monoclinic Pt1 Se3 Te1 V1 [Cm, No. 8], +2% biaxial strain in the (100) plane by r2SCAN+D3(BJ) -> longest distance from Te to its first shell of neighbours 2.791 Å, strain normal to the (100) plane -2.935 %
monoclinic Cd1 Hg1 Te4 Zn2 [Pm, No. 6], +2.4% biaxial strain in the (001) plane by HSE -> longest distance from Te to its first shell of neighbours 2.875 Å, strain normal to the (001) plane -1.955 %
Mo3WTe8 [Imm2], +0.75% biaxial strain in the (010) plane by r2SCAN+rVV10 -> longest distance from Te to its first shell of neighbours 2.732 Å, strain normal to the (010) plane -0.399 %
orthorhombic As1 Cu3 Te4 [Pmn21, No. 31], -1.5% biaxial strain in the (001) plane by r²SCAN -> longest distance from Te to its first shell of neighbours 2.706 Å, strain normal to the (001) plane 1.085 %
monoclinic Hg1 Mg4 Pb1 Se4 Te2 [Cm, No. 8], +1.5% biaxial strain in the (010) plane by HSE -> longest distance from Te to its first shell of neighbours 3.154 Å, strain normal to the (010) plane -1.678 %
monoclinic S5 Ta1 Te1 Zr2 [Cm, No. 8], -1% biaxial strain in the (001) plane by r2SCAN+D3(BJ) -> longest distance from Te to its first shell of neighbours 2.892 Å, strain normal to the (001) plane 0.595 %
triclinic Ag1 Cu3 Pb2 Te6 [P1, No. 1] by r²SCAN -> longest distance from Te to its first shell of neighbours 2.978 Å
W3ZrS6Te2 [Imm2], -1% uniaxial strain along [001] by r2SCAN+D3(BJ) -> longest distance from Te to its first shell of neighbours 2.731 Å, mean transverse strain 0.186 %
Sn4S3Te [Cmmm], at 4 GPa by r²SCAN -> longest distance from Te to its first shell of neighbours 3.022 Å, change in volume -6.442 %
orthorhombic Cu2 Sn1 Te3 [Cmc21, No. 36], +2% biaxial strain in the (001) plane by r²SCAN -> longest distance from Te to its first shell of neighbours 2.898 Å, strain normal to the (001) plane -1.106 %
monoclinic S1 Sb2 Te2 [Cm, No. 8], at 4.5 GPa by r2SCAN+D3(BJ) -> longest distance from Te to its first shell of neighbours 3.187 Å, change in volume -12.36 %